Calculated properties

Pt₂NiCu₄ (C2/m, #12) | GGA-PBEsol | density of states N(E) averaged over approximately EF ± 0.4 eV: 0.643 states/eV per atom
ordered MoS₁.₅Se₀.₅ (R3m, #160), neutral missing molybdenum atom (site 4 of 4), 36-atom supercell, elemental reference states | r²SCAN+D3(BJ)+SOC (remark: doubtful: it includes the strain energy of another functional's geometry) | energy of formation: 5.97 eV
SnPtO₄ (I4₁md, #109), (110) slab, 11.6 Å thick layer | MACE-MPA-0 (machine-learned potential) | surface energy σ: 1.23 J/m2
AcScTeO6 (P312), (11-20) surface, 8.0 Å film | HSE | calculated electronic band gap: 3.94 eV
Ge9Si5 (Cm), neutral Si vacancy (site 4 of 5), 42-atom cell | HSE (remark: doubtful) | cell spin magnetic moment: 0.500 μB | maximum local spin moment: 0.140 μB
InAl5As6 (R3), neutral As vacancy (site 3 of 4), 24-atom cell | r²SCAN (remark: doubtful) | cell spin magnetic moment: 1.017 μB
La3NdS4F4 (I4mm) | HSE12s (remark: doubtful: it includes the strain energy of another functional's geometry) | ΔH_mix relative to NdSF (P4/nmm) and LaSF (P4/nmm): 3.288 meV per atom
WMo₂Co₂ (I4mm, #107), (110) slab, 8.8 Å thick layer | HSE12 | calculated electronic band gap: 0.00 eV